{"formula": "rhombohedral ZnAu3Y2", "sg": "No. 166", "xc": "MACE-MPA-0 (machine-learned potential)", "bulk modulus K [GPa]": 78}
{"formula": "cubic Zn4Mo", "sg": "No. 229", "xc": "HISS", "remark": "doubtful", "bulk modulus K [GPa]": 50}
{"formula": "cubic ZnPtRhMn", "sg": "No. 216", "xc": "HSE06", "bulk modulus K [GPa]": 172}
{"formula": "cubic RuLa", "sg": "No. 221", "xc": "rev-vdW-DF2", "bulk modulus K [GPa]": 100}
{"formula": "orthorhombic Sc2SiGe", "sg": "No. 38", "xc": "PET-OMAD-S (machine-learned potential)", "bulk modulus K [GPa]": 98}
{"formula": "tetragonal Sn2TiZr5", "sg": "No. 139", "xc": "SevenNet-l3i5 (machine-learned potential)", "bulk modulus K [GPa]": 107}
{"formula": "orthorhombic Al3Fe3PtRu2Ti3", "sg": "No. 44", "xc": "PBEsol", "bulk modulus K [GPa]": 215}
{"formula": "tetragonal InCuNi2", "sg": "No. 123", "xc": "r²SCAN", "bulk modulus K [GPa]": 162}
{"formula": "monoclinic Ta2NiO6", "sg": "No. 12", "xc": "r²SCAN", "bulk modulus K [GPa]": 131}
{"formula": "orthorhombic AuLa2Si", "sg": "No. 47", "xc": "HSE06", "bulk modulus K [GPa]": 65}
{"formula": "tetragonal Al6Rh4ReMn", "sg": "No. 139", "xc": "PET-OMat-S (machine-learned potential)", "bulk modulus K [GPa]": 181}
{"formula": "HfRhCuSi2", "sg": "I-4m2", "xc": "PET-OMat-S (machine-learned potential)", "bulk modulus K [GPa]": 170}
{"formula": "cubic La4O", "sg": "No. 221", "xc": "vdW-DF3-opt2", "bulk modulus K [GPa]": 52}
{"formula": "CsNaZnS2", "sg": "C2/c", "xc": "SevenNet-0 (machine-learned potential)", "remark": "doubtful: the cell is unstable against strain in DFT", "bulk modulus K [GPa]": 30}
{"formula": "hexagonal Zn6Ta2Sc", "sg": "No. 191", "xc": "PET-OMat-S (machine-learned potential)", "bulk modulus K [GPa]": 118}
{"formula": "cubic CoGeSi", "sg": "No. 216", "xc": "PBEsol", "bulk modulus K [GPa]": 156}
{"formula": "cubic Co2LiGe", "sg": "No. 225", "xc": "LDA", "bulk modulus K [GPa]": 193}
{"formula": "orthorhombic InAg4La", "sg": "No. 65", "xc": "PBEsol", "bulk modulus K [GPa]": 89}
{"formula": "hexagonal Li2Ni3Ba", "sg": "No. 191", "xc": "HSE06", "bulk modulus K [GPa]": 56}
{"formula": "Ba2Cd3Ge", "sg": "R-3m", "xc": "HSE06", "bulk modulus K [GPa]": 35}
{"formula": "hexagonal ZnRbAs", "sg": "No. 194", "xc": "PBEsol", "bulk modulus K [GPa]": 35}
{"formula": "Ca2AgMg", "sg": "Amm2", "xc": "SevenNet-l3i5 (machine-learned potential)", "bulk modulus K [GPa]": 29}
{"formula": "orthorhombic NiGe2", "sg": "No. 58", "xc": "PBEsol", "bulk modulus K [GPa]": 124}
{"formula": "cubic AlAgPdHf", "sg": "No. 216", "xc": "PET-OMAD-S (machine-learned potential)", "bulk modulus K [GPa]": 141}
{"formula": "tetragonal SnGa6ZnN8", "sg": "No. 111", "xc": "PBEsol", "bulk modulus K [GPa]": 176}
{"formula": "trigonal CdSiTeO6", "sg": "No. 149", "xc": "PBEsol", "bulk modulus K [GPa]": 141}
{"formula": "triclinic K2SeSO8", "sg": "No. 1", "xc": "MACE-MPA-0 (machine-learned potential)", "bulk modulus K [GPa]": 17}
{"formula": "GaB2As2Sb", "sg": "P3m1", "xc": "PET-MAD-S 1.6 (machine-learned potential)", "bulk modulus K [GPa]": 96}
{"formula": "orthorhombic Ag2Ru4MoW", "sg": "No. 38", "xc": "PET-OMAD-S (machine-learned potential)", "bulk modulus K [GPa]": 227}
{"formula": "tetragonal PdLaP", "sg": "No. 109", "xc": "PET-OMat-S (machine-learned potential)", "bulk modulus K [GPa]": 100}
{"formula": "rhombohedral Pt3S4O2", "sg": "No. 146", "xc": "rVV10", "bulk modulus K [GPa]": 60}
{"formula": "MnIr2", "sg": "Cmmm", "xc": "PBEsol", "bulk modulus K [GPa]": 199}